| formula | symmetry | system | theory | computed band gap [eV] |
|---|---|---|---|---|
| Ge2SeTe | Pmc2_1 | -1.2% uniaxial strain along [100] | B3PW91 | 1.2 |